First-principles data

amorphous Ga-Zn oxide (Ga:Zn = 1:1), O vacancy holding one H (charge 0; as H on metal; the missing O was bonded to 3 Ga; nearest metals Ga at 1.8 Å, Ga at 1.9 Å, Ga at 2.3 Å, Zn at 3.1 Å and Zn at 3.2 Å) by HSE06 on r2SCAN geometries (remark: not checked against measurements; a learned potential made the glass; this form is never the stable one in HSE06) → standard deviation σ of the entire In, Ga and H hyperfine pattern in ESR 71.7 mT, standard deviation of the full EPR spectrum due to In, Ga and H hyperfine splittings excluding the largest-contributing nucleus 27.7 mT, spin participation number divided by the number of atoms in the cell (N ≈ 160) 0.039